DFT results

Within LAK on r2SCAN geometries, an O atom (bonded to 2 Ga and 2 Zn; 3.90 Å from the defect) at an O vacancy (charge 0; the missing O was bonded to 2 In and 1 Zn; nearest metals In at 1.9 Å, Zn at 2.3 Å, Zn at 2.6 Å, In at 2.7 Å and Zn at 3.2 Å) in amorphous In-Ga-Zn-O (In:Ga:Zn = 2:1:2) (remark: such values missed their lab check; a learned potential made the glass; it may ionize in a larger cell) is found to have a C_Q (e²qQ/h) of ¹⁷O of 1.87 MHz. Within DFT (r2SCAN), an O atom (bonded to 2 In and 1 Zn at 1.89 to 2.12 Å) in amorphous oxide of In and Zn in the atomic ratio 5:1 (melt-quench model no. 5, without defects) (remark: such values missed their lab check; a learned potential made the glass) is found to have a C_Q (e²qQ/h) of ¹⁷O of 5.01 MHz and an asymmetry η$_Q$ of the quadrupole coupling tensor of 0.10. Within DFT (r2SCAN), an O atom (bonded to 1 In and 2 Ga at 1.82 to 2.21 Å) (the 2nd highest in coupling of 3 such) in amorphous In-Ga oxide (In:Ga = 1:5) (defect-free, quenched sample 6) (remark: such values missed their lab check; a learned potential made the glass) is found to have a C_Q (e²qQ/h) of ¹⁷O of 5.99 MHz and an asymmetry η$_Q$ of the quadrupole coupling tensor of 0.44. Within DFT (r2SCAN), an O atom (bonded to 3 Ga at 1.91 to 1.96 Å) in amorphous In-Ga-Zn-O (In:Ga:Zn = 2:3:1) (melt-quench model no. 4, without defects) (remark: such values missed their lab check; a learned potential made the glass; the sign means little, as η is near 1) is found to have a C_Q (e²qQ/h) of ¹⁷O of 4.17 MHz and an asymmetry η$_Q$ of the quadrupole coupling tensor of 0.92.